Simulation summary

formula	space group	functional	remark	result
KTlCl4	I41/a	HSE06	-	electron Fermi-surface complexity factor calculated with the HSE06 hybrid functional 0.9; smallest principal electron effective mass (HSE06) 0.638 m0; HSE06 electron effective mass along the heaviest direction 0.85 m0; smallest HSE06 direct gap between the first and second conduction bands near the band edge 0.79 eV; assured Fermi surface complexity factor for electrons from HSE06 0.9; assured electron density-of-states effective mass (HSE06) 0.66 m0
Ru2Ge3	P-4c2	HSE06	-	electron Fermi-surface complexity factor calculated with the HSE06 hybrid functional 2.1; smallest principal electron effective mass (HSE06) 1.93 m0; HSE06 electron effective mass along the heaviest direction 14.89 m0; smallest HSE06 direct gap between the first and second conduction bands near the band edge 0.00 eV; assured Fermi surface complexity factor for electrons from HSE06 2.1; assured electron density-of-states effective mass (HSE06) 4.41 m0
CuGaGeS4	I-4	HSE06	-	electron Fermi-surface complexity factor calculated with the HSE06 hybrid functional 1.2; smallest principal electron effective mass (HSE06) 0.33 m0; HSE06 electron effective mass along the heaviest direction 0.41 m0; smallest HSE06 direct gap between the first and second conduction bands near the band edge 0.70 eV; assured Fermi surface complexity factor for electrons from HSE06 0.9; assured electron density-of-states effective mass (HSE06) 0.29 m0
SiSe	Cmc21	HSE06	-	electron Fermi-surface complexity factor calculated with the HSE06 hybrid functional 2.5; smallest principal electron effective mass (HSE06) 0.18 m0; HSE06 electron effective mass along the heaviest direction 5.42 m0; smallest HSE06 direct gap between the first and second conduction bands near the band edge 1.14 eV; assured Fermi surface complexity factor for electrons from HSE06 2.5; assured electron density-of-states effective mass (HSE06) 0.72 m0
Cu2SiO3	Cmc2_1	HSE06	-	electron Fermi-surface complexity factor calculated with the HSE06 hybrid functional 1; smallest principal electron effective mass (HSE06) 0.56 m0; HSE06 electron effective mass along the heaviest direction 1.13 m0; smallest HSE06 direct gap between the first and second conduction bands near the band edge 2.16 eV; assured Fermi surface complexity factor for electrons from HSE06 1; assured electron density-of-states effective mass (HSE06) 0.73 m0
Sr3Ge2As4	P2_1/c	HSE06	-	electron Fermi-surface complexity factor calculated with the HSE06 hybrid functional 4.3; smallest principal electron effective mass (HSE06) 0.40 m0; HSE06 electron effective mass along the heaviest direction 3.80 m0; smallest HSE06 direct gap between the first and second conduction bands near the band edge 0.00 eV; assured Fermi surface complexity factor for electrons from HSE06 3.5; assured electron density-of-states effective mass (HSE06) 1.56 m0
tetragonal AgInS2	-	HSE06	-	electron Fermi-surface complexity factor calculated with the HSE06 hybrid functional 0.9; smallest principal electron effective mass (HSE06) 0.17 m0; HSE06 electron effective mass along the heaviest direction 0.18 m0; smallest HSE06 direct gap between the first and second conduction bands near the band edge 2.25 eV; assured Fermi surface complexity factor for electrons from HSE06 0.9; assured electron density-of-states effective mass (HSE06) 0.17 m0
CuAl3As2Se2	P-4m2	HSE06	-	electron Fermi-surface complexity factor calculated with the HSE06 hybrid functional 2.7; smallest principal electron effective mass (HSE06) 0.29 m0; HSE06 electron effective mass along the heaviest direction 3.82 m0; smallest HSE06 direct gap between the first and second conduction bands near the band edge 0.00 eV; assured Fermi surface complexity factor for electrons from HSE06 2.6; assured electron density-of-states effective mass (HSE06) 0.78 m0
wolframite-type MnMoO4	P2/c	HSE06	without spin-orbit coupling	electron Fermi-surface complexity factor calculated with the HSE06 hybrid functional 1.3; smallest principal electron effective mass (HSE06) 1.41 m0; HSE06 electron effective mass along the heaviest direction 6.16 m0; smallest HSE06 direct gap between the first and second conduction bands near the band edge 0.06 eV; assured Fermi surface complexity factor for electrons from HSE06 1.3; assured electron density-of-states effective mass (HSE06) 3.00 m0
Tl4SnSe4	P2_1/c	HSE06	-	electron Fermi-surface complexity factor calculated with the HSE06 hybrid functional 3.5; smallest principal electron effective mass (HSE06) 0.40 m0; HSE06 electron effective mass along the heaviest direction 1.53 m0; smallest HSE06 direct gap between the first and second conduction bands near the band edge 0.00 eV; assured Fermi surface complexity factor for electrons from HSE06 3.5; assured electron density-of-states effective mass (HSE06) 1.45 m0
Ag2BeGeSe4	I-4	HSE06	-	electron Fermi-surface complexity factor calculated with the HSE06 hybrid functional 0.9; smallest principal electron effective mass (HSE06) 0.17 m0; HSE06 electron effective mass along the heaviest direction 0.17 m0; smallest HSE06 direct gap between the first and second conduction bands near the band edge 1.33 eV; assured Fermi surface complexity factor for electrons from HSE06 0.9; assured electron density-of-states effective mass (HSE06) 0.16 m0
ilmenite-type ZnGeO3	-	HSE06	-	electron Fermi-surface complexity factor calculated with the HSE06 hybrid functional 1; smallest principal electron effective mass (HSE06) 0.27 m0; HSE06 electron effective mass along the heaviest direction 0.29 m0; assured Fermi surface complexity factor for electrons from HSE06 1; assured electron density-of-states effective mass (HSE06) 0.27 m0; HSE06 minimum same-k energy spacing from the lowest conduction band to the next near the conduction band minimum (up to 5 eV) 3.77 eV